Task: estimate the r²SCAN+rVV10 result for a gain peak (mostly the rock of CH3 bonded to C) in the infrared difference spectrum (after less before, reacting groups only, field normal to the surface, 20 cm-1 line width) of the step O-H* + Hf(NEt2)4 → O-Hf(NEt2)3* + HNEt2 on hydroxylated (101) face of α-cristobalite SiO2 with 4.9 OH nm⁻² present as single silanols (computational cell 1.6 nm² in area) (remark: such values missed their lab check in r2SCAN+rVV10; the product may have lower forms).
Answer: ω_harm 1102 cm-1